DFT results

When Nᵢ in zincblende gallium monoarsenide (charge +1, Cs symmetry, local vibrational mode: the 2nd highest of 3) is calculated with r²SCAN (remark: the structure may be metastable in r2SCAN), the mode kinetic energy fraction on the defect N is 0.90, the mode kinetic energy fraction on As at 1.90 Å from the defect N atom (higher value of 2 such neighbors) is 0.05, the fraction of the mode's kinetic energy on an As atom 1.90 Å from the defect's N (smaller fraction of 2 such atoms) is 0.05 and the vibration angle of the defect's N atom from a ⟨110⟩ direction is 0 °.
When the Fᵢ–Fᵢ center in wurtzite gallium mononitride [P6₃mc, #186] (charge -2, Cs symmetry, local vibrational mode: the 3rd highest of 3 found about its light atoms, shared by the defect's F and F, in a phonon gap) is calculated with r²SCAN, the fraction of the mode's kinetic energy on the other of the two defect F atoms is 0.30, the proportion of the vibrational mode's kinetic energy carried by one atom of the defect's fluorine pair is 0.28, the fraction of the mode's kinetic energy on a Ga atom 1.91 Å from the defect's F atom is 0.10, the kinetic energy distribution (KED) fraction for one nitrogen atom in the vicinity of the defect is 0.04, the fraction of the mode's kinetic energy on a Ga atom 2.23 Å from the defect's F atom is 0.02 and the angle of the mode eigenvector to the crystallographic c axis at the second of the defect's two fluorine atoms is 73 °.
When Be on Ga's site in CuAu-I ordered InGaAs2 [P-4m2] (In and Ga in alternate (001) planes (the real alloy is mostly random), charge -1, D2d symmetry, local vibrational mode: the 2nd highest of 2) is calculated with r²SCAN, the mode kinetic energy fraction on the defect Be is 0.93 and the angle between the c axis and the displacement of the defect Be atom is 1 °.
When B on Mg's site next to Li on Mg's site in MgO [Fm-3m] (charge 0, Cs symmetry, local vibrational mode: the highest of 4) is calculated with r²SCAN, the mode kinetic energy fraction on the defect B is 0.75, the mode kinetic energy fraction on O at 1.40 Å from the defect B atom (higher value of 2 such neighbors) is 0.11, the fraction of the mode's kinetic energy on an O atom 1.40 Å from the defect's B (smaller fraction of 2 such atoms) is 0.11 and the vibration angle of the defect's B atom from a ⟨110⟩ direction is 0 °.
When the B_C–B_Si center in 3C-carborundum [F4̄3m, #216] (3C polytype, charge 0, C3v symmetry, local vibrational mode: the only one, mostly of atoms other than the defect's B and B, 2-fold degenerate, in a phonon gap) is calculated with r²SCAN, the squared amplitude of the normalized mass-weighted eigenvector on a C atom 1.64 Å from the defect B, largest of 3 such values is 0.23, the 2nd highest kinetic energy distribution (KED) fraction among the 3 carbon atoms 1.64 Å from the defect's boron is 0.22, the squared amplitude of the normalised mass-weighted eigenvector on a C atom 1.64 Å from the defect B, 3rd largest of 3 such values is 0.22 and the E_kin(atom)/E_kin(mode) for the defect B nearest to C is 0.08.
When the Zr_La–Hᵢ center in A-lanthanum sesquioxide (charge 0, C1 but nearly Cs symmetry, local vibrational mode: the 4th highest of 5, mostly of atoms other than the defect's H) is calculated with r²SCAN (remark: the structure may be metastable in r2SCAN), the fraction of the mode's kinetic energy on one O atom 2.63 Å from the defect H atom is 0.32, the largest single-atom fractional contribution to the kinetic energy of the mode among 5 nearby oxygen atoms is 0.19, the fraction of the mode's kinetic energy on a nearby O atom (2nd largest contribution among 5 such atoms) is 0.17, the fraction of the mode's kinetic energy on a nearby O atom (3rd largest contribution among 5 such atoms) is 0.09, the normalized kinetic energy distribution (KED) weight of the O atom contributing 4th most to the mode out of 5 nearby is 0.08 and the normalized kinetic energy distribution (KED) weight of the O atom contributing 5th most to the mode out of 5 nearby is 0.07.
We ran r²SCAN on interstitial C next to interstitial C in C [Fd-3m] (charge -1, C1 symmetry, local vibrational mode: the 9th highest of 9 found about its light atoms, mostly of atoms other than the defect's C and C) and found that its E_kin(atom)/E_kin(mode) for one C at 1.43 Å from the defect C is 0.10, its E_kin(atom)/E_kin(mode) for one C at 1.36 Å from the defect C is 0.08, its E_kin(atom)/E_kin(mode) for one C at 1.35 Å from the defect C is 0.08 and its E_kin(atom)/E_kin(mode) for one C at 1.42 Å from the defect C is 0.04.
When the N_S–Vac_W center in 2H-tungsten(IV) sulfide (2H polytype, at the measured lattice, charge 0, Cs symmetry, local vibrational mode: the 2nd highest of 2) is calculated with r²SCAN, the mode kinetic energy fraction on the defect N is 0.86, the fraction of the mode's kinetic energy on one S atom 1.81 Å from the defect N atom is 0.04, the fraction of the mode's kinetic energy on a W atom 2.05 Å from the defect's N atom is 0.03, the fraction of the mode's kinetic energy on a W atom 2.02 Å from the defect's N atom is 0.02 and the angle between the c axis and the displacement of the defect N atom is 89 °.
We ran r²SCAN on the C_P–Se_P center in cubic indium monophosphide [F4̄3m, #216] (charge 0, Cs symmetry, local vibrational mode: the highest of 3, mainly a stretch of In-C) and found that its mode kinetic energy fraction on the defect C is 0.95, its fraction of the mode's kinetic energy on one In atom 2.20 Å from the defect C atom is 0.03 and its vibration angle of the defect's C atom from a ⟨100⟩ direction is 27 °.
We ran r²SCAN on the N_Se–Nb_W center in 2H-tungsten(IV) selenide (2H polytype, at the measured lattice, charge -1, Cs symmetry, local vibrational mode: the 2nd highest of 3) and found that its mode kinetic energy fraction on the defect N is 0.96 and its angle between the c axis and the displacement of the defect N atom is 79 °.
We ran r²SCAN on the N_P–Vac_Ga center in zincblende gallium monophosphide (charge -1, C3v symmetry, local vibrational mode: the 2nd highest of 2, in a phonon gap) (remark: the cell may be too small) and found that its mode kinetic energy fraction on the defect N is 0.52, its squared amplitude of the normalized mass-weighted eigenvector on a Ga atom 1.93 Å from the defect N, largest of 3 such values is 0.07, its 2nd highest kinetic energy distribution (KED) fraction among the 3 gallium atoms 1.93 Å from the defect's nitrogen is 0.07, its squared amplitude of the normalised mass-weighted eigenvector on a Ga atom 1.93 Å from the defect N, 3rd largest of 3 such values is 0.07 and its vibration angle of the defect's N atom from a ⟨111⟩ direction is 0 °.
When the Al_Zn–Vac_Zn center in cubic zinc monoselenide (charge -1, Cs symmetry, local vibrational mode: the highest of 3, mainly a stretch of Se-Al) is calculated with r²SCAN, the mode kinetic energy fraction on the defect Al is 0.83, the fraction of the mode's kinetic energy on a Se atom 2.36 Å from the defect's Al atom is 0.13 and the vibration angle of the defect's Al atom from a ⟨111⟩ direction is 8 °.
When the B_Ge–Vac_Si center in zincblende Si₀.₅Ge₀.₅ (an ordered alloy, charge +1, C3v symmetry, local vibrational mode: the 2nd highest of 4, mostly of atoms other than the defect's B, degenerate, in a phonon gap) is calculated with r²SCAN, the squared amplitude of the normalized mass-weighted eigenvector on a Si atom 2.04 Å from the defect B, largest of 3 such values is 0.30, the 2nd highest kinetic energy distribution (KED) fraction among the 3 silicon atoms 2.04 Å from the defect's boron is 0.17, the squared amplitude of the normalised mass-weighted eigenvector on a Si atom 2.04 Å from the defect B, 3rd largest of 3 such values is 0.04 and the kinetic energy distribution (KED) fraction for one germanium atom in the vicinity of the defect is 0.02.
We ran r²SCAN on the Si_Ge–Si_Ge center in α-quartz germanium(IV) oxide [P3₁21, #152] (charge 0, C1 symmetry, local vibrational mode: the 16th highest of 16, in a phonon gap) and found that its fraction of the mode's kinetic energy on the other of the two defect Si atoms is 0.07, its proportion of the vibrational mode's kinetic energy carried by one atom of the defect's silicon pair is 0.04, its KE(O)/KE(mode) for O at 1.62 Å from defect Si (3rd highest ratio of 3 such atoms) is 0.04 and its kinetic energy distribution (KED) fraction for one germanium atom in the vicinity of the defect is 0.03.
When the Li_Ga–Si_Ga center in monoclinic gallium sesquioxide (charge -1, at a 4-fold site of Ga and a 6-fold site of Ga, C1 symmetry, local vibrational mode: the highest of 4, mainly a stretch of O-Si) is calculated with r²SCAN, the fraction of the mode's kinetic energy on one O atom 1.61 Å from the defect Si atom is 0.57 and the mode kinetic energy fraction on the defect Si is 0.38.
When the N_O–Si_Hf center in ferroelectric orthorhombic hafnium(IV) oxide (charge +1, at a 3-fold site of O, C1 symmetry, local vibrational mode: the 3rd highest of 3) is calculated with r²SCAN (remark: may lie within the host's longitudinal optical band), the fraction of the mode's kinetic energy on one O atom 1.67 Å from the defect Si atom is 0.44, the mode kinetic energy fraction on the defect N is 0.18, the mode kinetic energy fraction on the defect Si is 0.11, the fraction of the mode's kinetic energy on one O atom 1.66 Å from the defect Si atom is 0.09, the fraction of the mode's kinetic energy on one O atom 1.71 Å from the defect Si atom is 0.05 and the fraction of the mode's kinetic energy on one O atom 1.55 Å from the defect N atom is 0.02.